Y2IrZn in Amm2 by DFT (r2SCAN) => ΔH_f -0.66 eV/atom
orthorhombic Na-Au-Sn compound NaAuSn in #62 by DFT (r2SCAN) => ΔH_f -0.39 eV/atom
cubic Laves phase LaAl2 in #227 by DFT (r2SCAN) => ΔH_f -0.54 eV/atom; vs lab value: formation enthalpy -36 kcal/mol (298 K)
Pm2Hf2O7 in Fd-3m by DFT (r2SCAN) => ΔH_f -3.81 eV/atom
orthorhombic La-Rh-Cu compound La4RhCu3 in #25 by DFT (r2SCAN) => ΔH_f -0.32 eV/atom
Ba2MnInTe5 in Cmc21 by r2SCAN+rVV10 => ΔH_f -1.15 eV/atom
triclinic C12H18O4 in #2 by r2SCAN+rVV10 => ΔH_f -0.34 eV/atom
cubic Rb2TiF6 by DFT (r2SCAN) => ΔH_f -3.52 eV/atom